First-principles data

Task: estimate the r²SCAN+rVV10 result for a short-circuited Mo(110)/Hf0.5Zr0.5O2(001)/Mo(110) capacitor with a polar Pca2_1 film (8 cation planes thick, ordered alloy, bcc Mo strained to fit the film, abrupt single-domain model, polarization counted from cubic fluorite, with Y in place of all the outermost cations and 1/2 O removed for each outermost cation at its top interface, polarized away from the top interface, at the interface that the polarization points away from) (remark: not checked against measurements).
Answer: areal density of O(film)–Mo(electrode) contacts 11.4 per nm², shortest contact distance between film O and electrode Mo atoms 2.07 Å, average O(film)–Mo(electrode) contact distance 2.15 Å, areal density of Y(film)–Mo(electrode) contacts 26.5 per nm², shortest contact distance between film Y and electrode Mo atoms 3.11 Å and average Y(film)–Mo(electrode) contact distance 3.65 Å